Simulation summary

Crystal & Symmetry & experiment & Functional & Calculated smallest direct gap [eV] & Calculated SOC-corrected band gap [eV] & Calculated density [g cm⁻³] & Signed distance to the hull of all other phases (positive above) [meV/atom] \\
\hline
lead metaniobate (PbNb$_2$O$_6$) & C2/c & PbNb2O6 (phase not stated): density = 6.6 g/cm³ (298 K) & HSE06 & 4.10 & 4.03 & 6.84 & -5 \\